{"formula": "trigonal GeSi6C", "sg": "P3m1", "case": "lattice fixed to that of SnSi6C", "xc": "r2SCAN+SOC", "DOS within ~0.2 eV of EF [states/eV per atom]": 0.057}